Simulation summary

Within r2SCAN, O on the N site ($\mathrm{O_{N}}$) in In$_{3}$Y$_{9}$N$_{2}$ (P-3m1, No. 164) (substitution level 1/4) is found to have a density of states within about 0.4 eV of the Fermi level of 0.722 states/eV per atom. Within HSE06, RuWTa$_{4}$(110) surface (P4/mmm, No. 123) (6.8 Å thick layer) is found to have a density of states within about 0.2 eV of the Fermi level of 0.736 states/eV per atom. Within BEEF-vdW, CuSr (Pnma, No. 62) is found to have a density of states within about 0.4 eV of the Fermi level of 0.565 states/eV per atom. Within r2SCAN, Cd on the Ag site ($\mathrm{Cd_{Ag}}$) in AgPt$_{3}$ (I4/mmm, No. 139) (substitution level 1/8) is found to have a substitution energy of -0.95 eV. Within TM, Zn on the Mg site ($\mathrm{Zn_{Mg}}$) in PdScMg$_{2}$ (Cmcm, No. 63) (substitution level 1/12) is found to have a density of states within about 0.4 eV of the Fermi level of 0.623 states/eV per atom. Within RPA@r2SCAN, Ti$_{2}$Hf$_{2}$N (Cmmm, No. 65) is found to have a formation energy of -0.74 eV/atom. Within r2SCAN, As substituting for S in CsIrS2 (P63/mmc) (1 in 16) (remark: doubtful: the moment doesn't fit the electron count, so bands are partly filled on this k-mesh) is found to have a net spin moment of the cell of 0.778 μB and a largest spin moment on one atom of 0.135 μB. Co$_{3}$FeGe(110) surface (Cmcm, No. 63) (7.6 Å thick layer) was studied in HSE03 (remark: doubtful), where its work function equals 4.28 eV. Nb on the Mo site ($\mathrm{Nb_{Mo}}$) in Chevrel-phase Mo$_{6}$NpSe$_{8}$ (substitution level 1/12) was studied in PBEsol, where its lattice constant a equals 9.246 Å, its lattice constant c equals 11.89 Å, its mean distance from the doped site to its 9 nearest neighbours equals 2.683 Å and its change in volume per atom equals 0.368 %. Within r2SCAN+rVV10, NiK$_{2}$O$_{2}$(110) surface (I4/mmm, No. 139) (11.1 Å thick layer) is found to have a largest spin moment on one atom of 1.329 μB. Within r2SCAN+rVV10, a 2D slab of Pb$_{2}$SrO$_{2}$Cl$_{2}$ (C2/m, No. 12) (2-layer) is found to have an electron effective mass of 0.55 m_e. Ta on the Ca site ($\mathrm{Ta_{Ca}}$) (14-fold site) in Mg$_{4}$Ca$_{8}$Sr (C2/m, No. 12) (substitution level 1/16) was studied in r2SCAN+SOC (remark: doubtful: it includes the strain energy of another functional's geometry), where its substitution energy equals 3.72 eV. RhTiCoSe$_{4}$(010) surface (Cm, No. 8) (3.5 Å thick layer) was studied in HSE06, where its largest spin moment on one atom equals 2.437 μB. Within PBEsol, BiKS$_{2}$(10-10) surface (P-3m1, No. 164) (14.0 Å thick layer) is found to have a surface energy of 0.33 J/m2. Within r2SCAN, SrAgVTe3 (P21/m) is found to have a lattice constant a of 8.315 Å, a lattice constant b of 4.268 Å and a lattice constant c of 9.854 Å. PtPdSi$_{2}$ (Pmn2$_{1}$, No. 31) was studied in LDA (remark: doubtful: it includes the strain energy of another functional's geometry), where its formation energy equals -0.68 eV/atom. Ni$_{3}$Pd$_{2}$GeSi$_{3}$(010) surface (Amm2, No. 38) (21.5 Å thick layer) was studied in HSEsol (remark: doubtful: it includes the strain energy of another functional's geometry), where its surface energy equals 1.83 J/m2. The (010) surface of Sc2HfNiCu2Al3 (Amm2) (6.0 Å film) was studied in r2SCAN, where its density of states within about 0.2 eV of the Fermi level equals 0.923 states/eV per atom. Ga substituting for Au (8-fold site) in Sr3Au9Ag2 (C2/m) (1 in 18) was studied in HSE06, where its substitution energy equals -0.15 eV. A 2D slab of Pt$_{2}$TaSSe$_{5}$ (Cm, No. 8) (1-layer) was studied in HSE06+D3(BJ) (remark: doubtful: it includes the strain energy of another functional's geometry), where its formation energy equals -0.35 eV/atom. L21 InCu$_{2}$Y(110) surface (6.9 Å thick layer) was studied in r2SCAN, where its work function equals 3.72 eV. A neutral Ti vacancy ($\mathrm{V_{Ti}}$) (5-fold site) in Ti$_{5}$P$_{3}$ (P6$_{3}$/mcm, No. 193) (32-atom host supercell) was studied in r2SCAN, where its density of states within about 0.4 eV of the Fermi level equals 0.697 states/eV per atom. ZnCe$_{2}$BaS$_{5}$ (I4/mcm, No. 140) was studied in PBEsol, where its largest spin moment on one atom equals 0.892 μB. A neutral native B interstitial ($\mathrm{B_{i}}$) in VB$_{2}$F$_{8}$ (C2/m, No. 12) (33-atom host supercell) was studied in rVV10, where its net spin moment of the cell equals 10 μB and its largest spin moment on one atom equals 2.466 μB.